Calculated properties

crystal & symmetry & system & functional & remark & result \\
\hline
wurtzite AlN & P63mc & Hf on Al's site next to a vacancy of N, charge -1, spin 1/2, about C1 symmetry, nucleus: Al with 4 N at 1.87 to 1.90 Å, 5.3 Å from the atom with the most spin & PBEsol on HSE06 geometries & the isotropic part lacks core polarization & ²⁷Al isotropic hyperfine coupling constant 32.8 MHz; axial part b of the aluminum-27 hyperfine interaction (A∥ = A$_{iso}$ + 2b) 1.82 MHz \\
wurtzite GaN & - & germanium on the gallium site next to lithium on the gallium site, charge 0, spin 1/2, about Cs symmetry, nucleus: N with 3 Ga at 1.94 Å, with the most spin & DFT-HSE06 & - & nitrogen-14 hyperfine interaction tensor eigenvalue closest to zero -7.68 MHz; ¹⁴N A-tensor eigenvalue of intermediate magnitude -7.68 MHz; ¹⁴N HFC tensor principal value of greatest magnitude 102 MHz; core-polarization contribution to the ¹⁴N isotropic hyperfine coupling constant -37.1 MHz \\
pristine Ir(111) slab & - & band of the in-plane vibration of H bonded to three Ir (the highest in wavenumber of 3 such; 2 modes per cell) at the reacting site after the step SiH3* → SiH2* + H* (earlier: SiH4 dissociates at its bond to H), 1.0 nm² per periodic cell & rev-vdW-DF2 & not checked against measurements; one H had left the Si atom beforehand, which the equation doesn't show; the product may have lower forms & integrated IR absorption intensity per cell, polarised along the surface normal 0.4 km/mol \\
amorphous indium-zinc oxide (1:2 In:Zn) & - & O atom (bonded to 1 In and 3 Zn; 2.67 Å from the defect) at an O vacancy holding two H (charge 0; as two H on metals; the missing O was bonded to 1 In and 3 Zn; nearest metals Zn at 1.9 Å, Zn at 2.0 Å, In at 2.1 Å, Zn at 2.7 Å and Zn at 2.9 Å) & LAK on r2SCAN geometries & such values missed their lab check; a learned potential made the glass & nuclear quadrupole coupling constant C_Q of ¹⁷O -2.30 MHz \\